When cubic AgReCa2H6 (Fm-3m) (temperature: 600, bands: hse06, doping: 21) is calculated with r²SCAN's bands fitted to HSE06's (without spin-orbit coupling), the HSE06 energy gap Eg of the underlying band structure (overlap taken as negative) is 1.89 eV.